Computed values

Crystal & Symmetry & System & Functional & Remark & Result \\
\hline
InAlAsSb & P3m1 & - & PBEsol & - & calculated band gap 0.0 eV \\
mercury gallium selenide & P-42m & - & PET-OMAD-S+D3(BJ) (machine-learned potential) & - & volume 24 Å³ per atom \\
Cs2HgGeSe4 & I-4 & - & HSE06 & - & lowest optical phonon at the zone centre (negative if imaginary) 15.83 cm⁻¹ \\
TaNbCSn & P-3m1 & - & PET-MAD-S 1.6 (machine-learned potential) & - & elastic constant C44 78.52 GPa; Poisson's ratio (Hill average) 0.304; longitudinal speed of sound in a polycrystal 4.487 km/s; transverse speed of sound in a polycrystal 2.381 km/s; elastic Debye temperature 315.4 K \\
CdAl2Te4 & P4/nbm & - & optPBE-vdW & - & volume 32 Å³ per atom \\
Mg7HgO8 & R-3m & - & HSE06 & - & calculated band gap 2.7 eV \\
Al5P2AsN2 & I-4m2 & at 6 GPa & LDA & without LO-TO splitting & top optical phonon 670 cm⁻¹ \\
copper germanium telluride & P31m & - & PET-OMat-S (machine-learned potential) & - & elastic constant C44 12.08 GPa; Poisson's ratio (Hill average) 0.392; longitudinal speed of sound in a polycrystal 3.269 km/s; transverse speed of sound in a polycrystal 1.376 km/s; elastic Debye temperature 153.0 K \\
chalcopyrite CuInSe2 & I-42d & +1.6% biaxial strain in the (110) plane & PET-OMat-S (machine-learned potential) & - & lowest optical phonon at the zone centre (negative if imaginary) 55.46 cm⁻¹ \\
MgY2SnN4 & I-42m & - & N12 & - & mean electronic relative permittivity 6.300; long-wavelength refractive index (mean over directions) 2.510; birefringence (extraordinary less ordinary index) 0.021 \\
InGaAlSb3 & Cmc2_1 & - & PBEsol & - & lowest optical phonon at the zone centre (negative if imaginary) 29.69 cm⁻¹; mean lattice thermal conductivity at 300 K 10.44 W/(m K); mean lattice thermal conductivity at 300 K with a single isotope of each element 10.51 W/(m K) \\
Mg2ZrS3O & Cm & - & MACE-MPA-0 (machine-learned potential) & - & bulk modulus 34 GPa \\